Computed values

* aqueous [Ca(NH3)(OH)(H2O)4]⁺, octahedral, singlet: B3LYP-D4/C-PCM with no outer waters Ca–NH3 bond length 2.514 Å, Ca–O(hydroxide) bond distance 2.162 Å, r_min(Ca–O_water) 2.398 Å, length of the longest calcium–water bond 2.430 Å